According to DD-PBE0 on HSE06 geometries, H_i in rutile (titanium dioxide) (charge 0, spin 1/2, about C1 symmetry, nucleus: O with 3 Ti at 1.88 to 2.02 Å, 2.02 Å from the atom with the most spin) (remark: the sign means little, as η is near 1) has a ¹⁷O quadrupole coupling constant of 1.19 MHz.
At the r²SCAN on HSE06 geometries level, C on O's site next to C on O's site in β-Ga2O3 (C2/m) (charge -1, spin 1/2, on the O site with 3 Ga at a mean 1.87 Å and the O site with 3 Ga at a mean 1.87 Å, about C2h symmetry, nucleus: O with 3 Ga at 1.83 to 1.96 Å, 3.18 Å from the atom with the most spin, mean of 4 alike) shows a ¹⁷O quadrupole coupling constant of 4.87 MHz and an atomic spin population (Voronoi partitioning) of 0.006 electrons.